When PdAuAl4 in R-3m is calculated with PBE, the E_form is -0.52 eV/atom.

When H2FeSO5 in C2/c is calculated with LDA, the largest atomic spin magnetic moment is 3.553 μ_B.